ZnCd3Te4 (space group R3m) was studied in DFT (r2SCAN), where its lowest optical-branch frequency at the BZ center (negative for an imaginary mode) equals 24.73 cm-1.